First-principles data

ordered Hf0.25Ti0.75O2 [P2/c], substitutional ruthenium impurity at the titanium site by r²SCAN, against HSE06's band edges => position of the defect's donor level below E_CBM 2.15 eV, energy of the defect's acceptor level (E_VBM = 0) 2.75 eV, ionization energy of the deepest defect level, measured from the nearer band edge 2.15 eV
2H-silicon carbide, lithium interstitial by a hydrogen-like model (on r²SCAN's band mass) (remark: a hydrogen-like estimate) => position of the defect's donor level below E_CBM 0.05 eV, ionization energy of the deepest defect level, measured from the nearer band edge 0.05 eV
ordered RuSe0.5S1.5 [P2_1], substitutional vanadium impurity at the ruthenium site by r²SCAN, against HSE06's band edges => position of the defect's donor level below E_CBM 0.79 eV, ionization energy of the deepest defect level, measured from the nearer band edge 0.71 eV
AgHg2AlSe4 [I-42m], zinc interstitial by a hydrogen-like model (on r²SCAN+rVV10's band mass) (remark: a hydrogen-like estimate) => position of the defect's donor level below E_CBM 0.00 eV, ionization energy of the deepest defect level, measured from the nearer band edge 0.02 eV
BeZnSi2As4 [I-4], substitutional antimony impurity at the silicon site by r²SCAN, against HSE06's band edges => position of the defect's donor level below E_CBM 0.55 eV, energy of the defect's acceptor level (E_VBM = 0) 1.63 eV, ionization energy of the deepest defect level, measured from the nearer band edge 0.55 eV
ZnIn2SnO6 [R3], substitutional cobalt impurity at the indium site by r²SCAN, against HSE06's band edges => position of the defect's donor level below E_CBM 1.36 eV, energy of the defect's acceptor level (E_VBM = 0) 2.76 eV, ionization energy of the deepest defect level, measured from the nearer band edge 1.36 eV
Y3InO6 [R-3], interstitial Fe by r²SCAN, against HSE06's band edges => position of the defect's donor level below E_CBM 1.88 eV, energy of the defect's acceptor level (E_VBM = 0) 4.09 eV, ionization energy of the deepest defect level, measured from the nearer band edge 1.95 eV
aluminum monoxycarbide [R-3m], hydrogen interstitial by r²SCAN, against HSE06's band edges => position of the defect's donor level below E_CBM 0.73 eV, ionization energy of the deepest defect level, measured from the nearer band edge 0.73 eV, energy of the defect's acceptor level (E_VBM = 0) 1.03 eV, formation energy of interstitial H⁺ with the Fermi level at the valence band maximum 0.91 eV
BeZnGe2As4 [I-42m], beryllium interstitial by a hydrogen-like model (on r²SCAN's band mass) (remark: a hydrogen-like estimate) => position of the defect's donor level below E_CBM 0.01 eV, ionization energy of the deepest defect level, measured from the nearer band edge 0.04 eV
Ba3Mo2O9 [R-3c], sulfur interstitial by r²SCAN, against HSE06's band edges => position of the defect's donor level below E_CBM 1.63 eV, energy of the defect's acceptor level (E_VBM = 0) 3.11 eV
InAl3P4 [P-43m], Sn on P's site by r²SCAN, against HSE06's band edges => position of the defect's donor level below E_CBM 1.84 eV, energy of the defect's acceptor level (E_VBM = 0) 1.16 eV, ionization energy of the deepest defect level, measured from the nearer band edge 1.16 eV
T2-MgAl2C2, substitutional nitrogen impurity at the carbon site by a hydrogen-like model (on r²SCAN's band mass) (remark: a hydrogen-like estimate) => position of the defect's donor level below E_CBM 0.01 eV, ionization energy of the deepest defect level, measured from the nearer band edge 0.01 eV
m-zirconium dioxide, substitutional indium impurity at the zirconium site by r²SCAN, against HSE06's band edges => position of the defect's donor level below E_CBM 4.40 eV, energy of the defect's acceptor level (E_VBM = 0) 0.81 eV, ionization energy of the deepest defect level, measured from the nearer band edge 0.81 eV
InAlO3 [P63/mmc], interstitial Ni by r²SCAN, against HSE06's band edges => position of the defect's donor level below E_CBM 0.38 eV, ionization energy of the deepest defect level, measured from the nearer band edge 1.53 eV
AlS [R3m], interstitial Co by r²SCAN+rVV10, against HSE06's band edges => position of the defect's donor level below E_CBM 1.49 eV, energy of the defect's acceptor level (E_VBM = 0) 2.13 eV, ionization energy of the deepest defect level, measured from the nearer band edge 0.72 eV
ZrW2O8 [P213], Te on Zr's site by r²SCAN, against HSE06's band edges => position of the defect's donor level below E_CBM 2.97 eV, ionization energy of the deepest defect level, measured from the nearer band edge 2.21 eV
TiV2O7 [Pa-3], substitutional tin impurity at the vanadium site by r²SCAN, against HSE06's band edges => position of the defect's donor level below E_CBM 2.09 eV, energy of the defect's acceptor level (E_VBM = 0) 1.34 eV, ionization energy of the deepest defect level, measured from the nearer band edge 1.34 eV
Mg2CdSe3 [Cc], nitrogen interstitial by r²SCAN+rVV10, against HSE06's band edges => position of the defect's donor level below E_CBM 1.79 eV, energy of the defect's acceptor level (E_VBM = 0) 2.09 eV, ionization energy of the deepest defect level, measured from the nearer band edge 1.10 eV
kyanite (Al2SiO5) [P-1], arsenic interstitial by r²SCAN, against HSE06's band edges => position of the defect's donor level below E_CBM 3.00 eV, energy of the defect's acceptor level (E_VBM = 0) 4.70 eV, ionization energy of the deepest defect level, measured from the nearer band edge 3.67 eV
ordered CdSe0.25S0.75 [Pmn2_1], substitutional germanium impurity at the selenium site by r²SCAN+rVV10, against HSE06's band edges => position of the defect's donor level below E_CBM 1.14 eV, energy of the defect's acceptor level (E_VBM = 0) 1.47 eV, ionization energy of the deepest defect level, measured from the nearer band edge 0.90 eV
MgHgSeS [R3m], silver interstitial by a hydrogen-like model (on r²SCAN+rVV10's band mass) (remark: a hydrogen-like estimate) => position of the defect's donor level below E_CBM 0.01 eV, ionization energy of the deepest defect level, measured from the nearer band edge 0.01 eV
Te2SeO7 [Pmn2_1], substitutional cobalt impurity at the tellurium site by r²SCAN+rVV10, against HSE06's band edges => position of the defect's donor level below E_CBM 4.02 eV, energy of the defect's acceptor level (E_VBM = 0) 0.92 eV, ionization energy of the deepest defect level, measured from the nearer band edge 1.97 eV, defect emission peak energy 1.56 eV, classical carrier capture barrier ΔEb 0.75 eV
BaSr3Ti4O12 [I4mm], substitutional aluminum impurity at the titanium site by r²SCAN, against HSE06's band edges => position of the defect's donor level below E_CBM 2.83 eV, ionization energy of the deepest defect level, measured from the nearer band edge 0.51 eV, energy of the defect's acceptor level (E_VBM = 0) 0.51 eV, classical carrier capture barrier ΔEb 0.94 eV, photon energy at the acceptor emission maximum 1.94 eV
CuBe2GaS4 [I-42m], Sn on Ga's site by r²SCAN, against HSE06's band edges => position of the defect's donor level below E_CBM 1.42 eV, energy of the defect's acceptor level (E_VBM = 0) 2.38 eV, ionization energy of the deepest defect level, measured from the nearer band edge 1.42 eV
Cu2HgGeTeS3 [Cm], Ti on Cu's site by r²SCAN, against HSE06's band edges => position of the defect's donor level below E_CBM 0.01 eV, ionization energy of the deepest defect level, measured from the nearer band edge 0.11 eV
beta-gallium(II) sulfide, iron interstitial by r²SCAN+rVV10, against HSE06's band edges => position of the defect's donor level below E_CBM 0.78 eV, energy of the defect's acceptor level (E_VBM = 0) 1.62 eV, ionization energy of the deepest defect level, measured from the nearer band edge 0.89 eV
AgMg2InTe4 [I-42m], substitutional silicon impurity at the tellurium site by r²SCAN+rVV10, against HSE06's band edges => position of the defect's donor level below E_CBM 1.85 eV, energy of the defect's acceptor level (E_VBM = 0) 1.13 eV, ionization energy of the deepest defect level, measured from the nearer band edge 0.93 eV, defect emission peak energy 0.88 eV, classical carrier capture barrier ΔEb 0.79 eV
Ca2MgO3 [P-3m1], Ag on Mg's site by r²SCAN, against HSE06's band edges => position of the defect's donor level below E_CBM 4.15 eV, energy of the defect's acceptor level (E_VBM = 0) 2.26 eV, ionization energy of the deepest defect level, measured from the nearer band edge 2.26 eV
Ti2Sn3O10 [Cmm2], substitutional nitrogen impurity at the oxygen site by r²SCAN, against HSE06's band edges => position of the defect's donor level below E_CBM 3.30 eV, energy of the defect's acceptor level (E_VBM = 0) 1.87 eV, ionization energy of the deepest defect level, measured from the nearer band edge 1.72 eV
YTa3N6 [P21/m], interstitial C by a hydrogen-like model (on r²SCAN's band mass) (remark: a hydrogen-like estimate) => position of the defect's donor level below E_CBM 0.00 eV
ordered In0.5Ga1.5O3 [P-1], nickel interstitial by r²SCAN, against HSE06's band edges => position of the defect's donor level below E_CBM 0.25 eV, ionization energy of the deepest defect level, measured from the nearer band edge 1.73 eV
inverse spinel zinc orthostannate [Imma], sulfur interstitial by r²SCAN, against HSE06's band edges => position of the defect's donor level below E_CBM 0.80 eV, ionization energy of the deepest defect level, measured from the nearer band edge 1.27 eV